* La-doped monoclinic ZrO₂ (P21/c) with La on 6.25% of cation sites and charge-compensating vacancies on 1.56% of O sites, clamped to the polar phase's (001) plane at -3% biaxial strain, in its own lowest orientation, one quasi-random Zr30La2O63 cell: HSE06 on r2SCAN+rVV10 geometries (remark: not checked against measurements) theoretical band-gap energy (counting any defect levels) 5.07 eV
* rutile TiO₂ with 2 Al_Ti and 1 V_O per 16-f.u. cell, lowest arrangement found, (100) film clamped to the lattice of RuO2, space group P1: DFT (PBEsol) (remark: not checked against measurements; the rutile cell can't hold a distortion that may lower it) theoretical band-gap energy 2.09 eV
* tetragonal-phase HfO₂ (P42/nmc) with substitutional nitrogen on 3.12% of the anion sublattice and 1.56% of oxygen sites left empty as compensating vacancies, clamped to the polar phase's (111) plane at +2% biaxial strain, in its own lowest orientation, Hf32O61N2 cell: DFT (r2SCAN) (remark: not checked against measurements; the tetragonal cell is distorted, and is tetragonal only on average) theoretical band-gap energy (counting any defect levels) 4.47 eV
* P42/nmc-phase ZrO₂ with 6.25% Al and 3.12% Si cation substitution, compensated by vacancies on 1.56% of the O sites, stress-free, one quasi-random Zr29Al2SiO63 cell: DFT (PBEsol) (remark: not checked against measurements) theoretical band-gap energy (counting any defect levels) 3.88 eV
* antipolar orthorhombic Pbca ZrO₂ with 6.25% uncompensated O vacancies on the O sites, stress-free, Zr32O60 cell: HSE06 on r2SCAN+rVV10 geometries (remark: not checked against measurements) theoretical band-gap energy (counting any defect levels) 1.90 eV
* superlattice of alternating (110) layers of rock-salt MgO and CaO, 2 and 2 cation planes in turn, stress-free, space group Pmmn: DD-PBE0 on r2SCAN+rVV10 geometries (remark: not checked against measurements) theoretical band-gap energy 7.04 eV
* Sc-doped rutile TiO₂ with 1 Sc replacing Ti and 1 interstitial Li per 8 formula units, lowest arrangement found, stress-free, space group P1: DD-PBE0 on r2SCAN+rVV10 geometries (remark: not checked against measurements) theoretical band-gap energy 3.49 eV
* non-polar orthorhombic (Pbcn) HfO₂ with Si on 3.12% of the cation sites and uncompensated vacancies on 1.56% of the O sites, stress-free, one quasi-random Hf31SiO63 cell: HSE06 on r2SCAN+rVV10 geometries (remark: not checked against measurements) theoretical band-gap energy (counting any defect levels) 3.29 eV
* polar orthorhombic (Pca21) Hf₀.₅Zr₀.₅O₂ with Bi on 18.8% of the cation sites and compensating vacancies on 4.69% of the O sites, stress-free, one quasi-random Hf13Zr13Bi6O61 cell: HSE06 on r2SCAN+rVV10 geometries (remark: not checked against measurements) theoretical band-gap energy (counting any defect levels) 3.90 eV
* zinc blende GaN doped with 4.17% La on the cation sites, stress-free, one quasi-random Ga46La2N48 cell: DFT (LDA) (remark: the same calculation in HSE06 missed its lab check) theoretical band-gap energy (counting any defect levels) 1.83 eV
* polar orthorhombic (Pca21) HfO₂, (111) film at -1% biaxial strain: HSE06 on r2SCAN+rVV10 geometries (remark: not checked against measurements) theoretical band-gap energy 6.15 eV
* ZrO₂ (polar orthorhombic, No. 29) doped with Y and Nb on 6.25% and 6.25% of the cation sites respectively, stress-free, one quasi-random Zr28Y2Nb2O64 cell, uniform polarization reversal with the polar and spacer layers swapping roles: HSE06 on r2SCAN+rVV10 geometries theoretical band-gap energy (at the transition state) 4.75 eV
* wurtzite ZnO doped with 50% Cd on the cation sites, stress-free, one quasi-random Zn24Cd24O48 cell: hybrid DFT (HSE06) (remark: this method missed its lab check) theoretical band-gap energy (counting any defect levels) 1.60 eV
* HfO₂ (polar orthorhombic, No. 29) doped with Al and Ta on 6.25% and 6.25% of the cation sites respectively, stress-free, one quasi-random Hf28Al2Ta2O64 cell: hybrid DFT (HSE06) (remark: not checked against measurements) theoretical band-gap energy (counting any defect levels) 5.48 eV
* P42/nmc-phase ZrO₂ whose cation sites are 6.25% La and whose anion sites are 3.12% F, stress-free, one quasi-random Zr30La2O62F2 cell: r2SCAN+rVV10 (remark: not checked against measurements) theoretical band-gap energy (counting any defect levels) 4.54 eV
* antiparallel bilayer of MoSi2N4 in AbBcBbA BaAcAaB stacking, sites lettered from the bottom, anions in capitals: HSE06 on r2SCAN+rVV10 geometries (remark: not checked against measurements) theoretical band-gap energy 2.33 eV
* monoclinic (P21/c) ZrO2 with Sc on 6.25% of the cation sites and compensating vacancies on 1.56% of the O sites, clamped to the polar phase's (111) plane at +1% biaxial strain, in its own lowest orientation, one quasi-random Zr30Sc2O63 cell: HSE06 on r2SCAN+rVV10 geometries (remark: not checked against measurements) theoretical band-gap energy (counting any defect levels) 5.02 eV
* bilayer of GaSe-type In2SSe (S-In-In-Se from the bottom) on InSe in AbbA CaaC stacking, sites lettered from the bottom, anions in capitals, strained to a common lattice: HSE06 on r2SCAN+rVV10 geometries (remark: not checked against measurements) theoretical band-gap energy 1.93 eV
* orthorhombic Ba₂TiO₄ (space group Cmcm): DD-PBE0 on r2SCAN+rVV10 geometries (remark: functionals give different space groups) theoretical band-gap energy 3.75 eV
* wurtzite AlN with Mg on 4.17% of the cation sites and O on 4.17% of the anion sites, stress-free, one quasi-random Al46Mg2N46O2 cell, lowest unconstrained path found for polarization reversal in 48 formula units: HSE06 on r2SCAN+rVV10 geometries theoretical band-gap energy (at the transition state) 4.73 eV
* polar orthorhombic (Pca21) ZrO₂, (001) film at -3% biaxial strain, lowest unconstrained path found for polarization reversal in 32 formula units: HSE06 on r2SCAN+rVV10 geometries theoretical band-gap energy (at the transition state) 5.37 eV
* non-polar orthorhombic (Pbcn) HfO2 with Cd on 3.12% of the cation sites and compensating vacancies on 1.56% of the O sites, stress-free, one quasi-random Hf31CdO63 cell: HSE06 on r2SCAN+rVV10 geometries (remark: not checked against measurements) theoretical band-gap energy (counting any defect levels) 4.63 eV
* neodymium-doped tetragonal ZrO₂ (space group P42/nmc) with Nd on 6.25% of its cation sites and compensating vacancies on 1.56% of its O sites, stress-free, one quasi-random Zr30Nd2O63 cell: DFT (PBEsol) (remark: not checked against measurements; 4f levels left out) theoretical band-gap energy (counting any defect levels) 3.94 eV
* monoclinic (P21/c) ZrO₂ with Ga on 12.5% of cation sites and F on 6.25% of anion sites, stress-free, one quasi-random Zr28Ga4O60F4 cell: hybrid DFT (HSE06) (remark: not checked against measurements) theoretical band-gap energy (counting any defect levels) 5.42 eV